Simulation summary

Compound; Symmetry; System; Functional; Remark; Result
TiRu; Pm-3m; on the lattice of VRu; GGA-PBE; -; "DOS near EF (about ±0.2 eV) 0.264 states/eV per atom; average band velocity magnitude at EF 7.485 10⁵ m/s; direction-averaged Drude plasma frequency 5.567 eV; orientation-averaged ρλ product 12.45 10⁻¹⁶ Ω m²"
GeInSbS4; I-4m2; -; SCAN; -; DOS near EF (about ±0.2 eV) 0.113 states/eV per atom
Hf2 N5 Nb2 Zr1; Imm2, No. 44; using the ZrRu2Nb2N5 cell parameters; GGA-PBE; -; DOS near EF (about ±0.2 eV) 0.390 states/eV per atom
K2TaCl6; Fm-3m; -; TPSS; -; DOS near EF (about ±0.2 eV) 0.805 states/eV per atom
Al2 B3 N4 Sb1; Cm, No. 8; using the Al2B3N4As cell parameters; LDA; doubtful; DOS near EF (about ±0.2 eV) 0.085 states/eV per atom
Al1 B1 Sb2; R3m, No. 160; -; GGA-PBE; doubtful; DOS near EF (about ±0.2 eV) 0.045 states/eV per atom
Co2 Cu1 Ge2 Mn1; P-3m1, No. 164; shear strain of +2.25% between the [1-100] and [0001] directions; GGA-PBEsol; -; "DOS near EF (about ±0.2 eV) 0.794 states/eV per atom; spin polarization near the Fermi level -18.22 %; max. atomic spin moment ms 2.819 μ_B; strain-induced change in total energy 0.579 meV atom⁻¹; shear component of the stress tensor 0.696 GPa"
Ge1 Re1 Ti1; P-62m, No. 189; [11-20] axis strained by +2%, remaining dimensions unchanged; GGA-PBE; -; "DOS near EF (about ±0.2 eV) 0.241 states/eV per atom; strain-induced change in total energy 6.204 meV atom⁻¹; uniaxial stress (+ tensile, − compressive) 6.547 GPa"